DFT results

In₀.₂₅Al₀.₇₅N/Al₀.₀₆₂₅Ga₀.₉₃₇₅N, (0001) orientation, at the in-plane lattice constant of GaN
functional: HSE06+SOC
conduction band offset Ec(Al₀.₀₆₂₅Ga₀.₉₃₇₅N) − Ec(In₀.₂₅Al₀.₇₅N): 0.052 eV

Al₀.₀₆₂₅Ga₀.₉₃₇₅Sb/In₀.₄₃₇₅Ga₀.₅₆₂₅P₀.₃₁₂₅Sb₀.₆₈₇₅, (001) orientation, at the in-plane lattice constant of GaSb
functional: HSE06+SOC
conduction band offset Ec(In₀.₄₃₇₅Ga₀.₅₆₂₅P₀.₃₁₂₅Sb₀.₆₈₇₅) − Ec(Al₀.₀₆₂₅Ga₀.₉₃₇₅Sb): -0.257 eV
theoretical bandgap of In₀.₄₃₇₅Ga₀.₅₆₂₅P₀.₃₁₂₅Sb₀.₆₈₇₅: 0.467 eV

Si₀.₂₁₈₇₅Ge₀.₇₈₁₂₅/Si₀.₉₀₆₂₅Sn₀.₀₉₃₇₅, (001) orientation, at the in-plane lattice constant of Si₀.₃₇₅Ge₀.₆₂₅
functional: HSE06+SOC
remark: the electron barrier from the first layer into the second missed its lab check
conduction band offset Ec(Si₀.₉₀₆₂₅Sn₀.₀₉₃₇₅) − Ec(Si₀.₂₁₈₇₅Ge₀.₇₈₁₂₅): -0.423 eV

Al₀.₅₆₂₅Ga₀.₄₃₇₅Sb/InP₀.₆₈₇₅Sb₀.₃₁₂₅, (110) orientation, at the in-plane lattice constant of GaSb
functional: HSE06+SOC
conduction band offset Ec(InP₀.₆₈₇₅Sb₀.₃₁₂₅) − Ec(Al₀.₅₆₂₅Ga₀.₄₃₇₅Sb): -0.937 eV
theoretical bandgap of InP₀.₆₈₇₅Sb₀.₃₁₂₅: 0.545 eV

GaAs/AlP₀.₇₅Sb₀.₂₅, (001) orientation, at the in-plane lattice constant of GaAs
functional: HSE06+SOC
remark: the electron barrier from the first layer into the second and hole barrier from the first layer into the second missed their lab checks
conduction band offset Ec(AlP₀.₇₅Sb₀.₂₅) − Ec(GaAs): -0.106 eV

In0.0625Ga0.9375As0.4375Sb0.5625/In0.8125Ga0.1875As0.3125Sb0.6875 on GaSb(001)
functional: HSE06+SOC
conduction band offset Ec(In₀.₈₁₂₅Ga₀.₁₈₇₅As₀.₃₁₂₅Sb₀.₆₈₇₅) − Ec(In₀.₀₆₂₅Ga₀.₉₃₇₅As₀.₄₃₇₅Sb₀.₅₆₂₅): -0.014 eV
theoretical bandgap of In₀.₀₆₂₅Ga₀.₉₃₇₅As₀.₄₃₇₅Sb₀.₅₆₂₅: 0.249 eV
theoretical bandgap of In₀.₈₁₂₅Ga₀.₁₈₇₅As₀.₃₁₂₅Sb₀.₆₈₇₅: 0.089 eV

In₀.₅Al₀.₅P/GaAs₀.₈₁₂₅P₀.₁₂₅Sb₀.₀₆₂₅, (110) orientation, at the in-plane lattice constant of GaAs
functional: HSE06+SOC
remark: the electron barrier from the first layer into the second and hole barrier from the first layer into the second missed their lab checks
conduction band offset Ec(GaAs₀.₈₁₂₅P₀.₁₂₅Sb₀.₀₆₂₅) − Ec(In₀.₅Al₀.₅P): -0.172 eV

In0.4375Al0.5625P/Ge on Ge(110)
functional: HSE06+SOC
remark: this method failed a lab check: barrier for electrons
conduction band offset Ec(Ge) − Ec(In₀.₄₃₇₅Al₀.₅₆₂₅P): -0.161 eV